DFT results

| compound | method | q_Hirshfeld(Hf) in product 1 [e] | O–H internuclear separation for the new bond in the second-listed product [angstrom] | BO_Mayer(O–H) of the new bond in product 2 | Hirshfeld charge on O in the second product [e] |
|---|---|---|---|---|---|
| the gas-phase abstraction Hf(CH3O)4 + OH → Hf(CH3O)3(HCHO) + H2O | ωB97X-D3(BJ) | 0.89 | 0.96 | 1.00 | -0.33 |